TiHf2NbO8 (Cmmm), +0.8% biaxial strain in the (001) plane; DFT (PBEsol); longest distance from Hf to its first shell of neighbours 2.096 Å; strain normal to the (001) plane -0.566 %
rhombohedral Al1 Fe3 O6 (R3, no. 146), -1.6% axial strain in the [0001] direction; SevenNet-l3i5 (machine-learned potential); energy relative to the unstrained cell 1.830 meV/atom; uniaxial stress, positive in tension -3.565 GPa